Cr2P (space group Fm-3m, No. 225) by OFR2 → energy of formation -0.09 eV per atom
Sc5RuAu4 (space group P4/mmm, No. 123) by LAK → theoretical band gap 0.00 eV
ordered In0.25Al0.75P0.5Sb0.25As0.25 (space group Cm, No. 8), +2% biaxial strain in the (100) plane by DFT (PBEsol) → hole mass (harmonic mean over directions) 0.214 m_e, energy relative to the unstrained cell 8.291 meV/atom, mean in-plane stress, positive in tension 2.772 GPa
La2Rh3Cd (space group R-3m, No. 166) by DFT-LDA (remark: doubtful: it includes the strain energy of another functional's geometry) → energy of formation -0.54 eV per atom
Ag5Cu3 (space group Amm2, No. 38) by r²SCAN-L → density of states within about 0.2 eV of the Fermi level 0.267 states/eV per atom
MoCo2Al (space group Fm-3m, No. 225), spins parallel by DFT (PBEsol) → density of states within about 0.4 eV of the Fermi level 1.096 states/eV per atom, spin polarisation near the Fermi level -7.70 %, largest spin moment on one atom 1.052 μB
Pb2HgSeTe2 (space group I4/mmm, No. 139) by DFT (PBEsol) → energy of formation -0.24 eV per atom
SrAuGe2 (space group Cmcm), -1% biaxial strain in the (001) plane by BEEF-vdW → density of states within about 0.2 eV of the Fermi level 0.392 states/eV per atom
Ta3Cr3Ge2 (space group R32, No. 155) by DFT (r2SCAN) → volume 14.4 Å³ per atom
Sc4Rh3Cu (space group P4/mmm, No. 123) by MACE-MPA-0 (machine-learned potential) → shear modulus (Hill average) 49.53 GPa, Young's modulus (Hill average) 130.2 GPa, elastic constant C11 183.4 GPa, elastic constant C12 83.71 GPa, elastic constant C13 82.39 GPa, elastic constant C33 185.9 GPa
In2CuVS4 (space group Amm2, No. 38) by PBEsol+DMFT → largest lasting moment of a d shell in the paramagnet 1.966 μB, largest instantaneous moment of a d shell 2.456 μB
Mg2TiSiN4 (space group Pmc21, No. 26) by SevenNet-l3i5 (machine-learned potential) → transverse speed of sound in a polycrystal 4.609 km/s, elastic Debye temperature 675.2 K